First-principles data

With transition-state theory on r²SCAN+rVV10 (no better than guessing on published processes), we obtain for the initial uptake of tricarbonyl(2,3-dimethylbutadiene)ruthenium with no inhibitor on bare C54-TiSi2(001) versus methylated amorphous SiO2 (a model of SiOCH), with 2.8 Si-CH3 and 1.4 OH per nm² (gas-phase precursor at a pressure of 10 Pa) (remark: this method missed its lab check on sticking probabilities; first steps on ideal surfaces, not a film's selectivity; one patch of a glass that a learned potential made; the limits are for a further step that takes 1 s or no time; the slab has a lower form; the slab may have a lower form; this approach missed its lab check on selectivity; uptake on SiOCH may be too low; uptake on TiSi2(001) may be too high) a lower limit of log10 of the uptake rate on TiSi2(001) over that on SiOCH (250 °C) of 12.0, a lower limit of log10 of the uptake rate on TiSi2(001) over that on SiOCH (350 °C) of 11.1, a upper limit of log10 of the uptake rate on TiSi2(001) over that on SiOCH (250 °C) of 13.6 and a upper limit of log10 of the uptake rate on TiSi2(001) over that on SiOCH (350 °C) of 13.7.